Computed values

Crystal  Symmetry  System  Functional  Mean distance from C to 3 Ge neighbours (for the defect's C, 64-site cell, one k-point) [Å]
diamond-cubic Ge  Fd-3m  C on Ge's site next to a vacancy of Ge, at the measured lattice, charge -2, C3v symmetry  RPBE  1.984